| Crystal | Space group | Case | Functional | Remark | Result |
|---|---|---|---|---|---|
| monoclinic HfO₂ | - | Nᵢ-Sn_Hf associate, q = -1, 3-fold coordinated O site, host O–Hf bond lengths 2.04–2.14 Å | r2SCAN | such values missed their lab check, which had only other elements | initial-state Hf 4f core-level binding-energy shift relative to the perfect crystal (single atom 2.6 Å from the defect center, lower value of the 2 inequivalent sites at that distance) -0.45 eV; initial-state Hf 4f core-level binding energy shift relative to the pristine crystal for an atom 2.6 Å from the defect center (higher value of 2 inequivalent site types at that distance) -0.30 eV; initial-state Hf 4f core-level binding energy shift relative to the pristine crystal for an atom 3.4 Å from the defect center -0.08 eV; initial-state Hf 4f core-level binding energy shift relative to the pristine crystal for an atom 3.6 Å from the defect center -0.18 eV; initial-state Hf 4f core-level binding energy shift relative to the pristine crystal for an atom 5.4 Å from the defect center -0.33 eV; initial-state Hf 4f core-level binding energy shift relative to the pristine crystal for an atom 5.5 Å from the defect center -0.31 eV |
| ordered Hf₀.₅Zr₀.₅O₂ | Pc, no. 7 | Oᵢ center, defect with net charge -2 in the polar orthorhombic polymorph, (001) planes occupied alternately by hafnium and zirconium | r2SCAN | such values missed their lab check, which had only other elements; the frozen core may make Hf's shifts 10 to 20% too large | initial-state Hf 4f core-level binding energy shift relative to the pristine crystal for an atom 2.1 Å from the defect center -0.48 eV; initial-state Hf 4f core-level binding energy shift relative to the pristine crystal for an atom 3.1 Å from the defect center -0.18 eV |